{"formula": "Ba3H12Li2Na2Sr", "sg": "P-4m2", "xc": "SevenNet-l3i5 (machine-learned potential)", "volume [Å³ per atom]": 13.6}
{"formula": "AgGa3Li4Mg8", "sg": "Pm-3m", "xc": "revTPSS", "volume [Å³ per atom]": 18.0}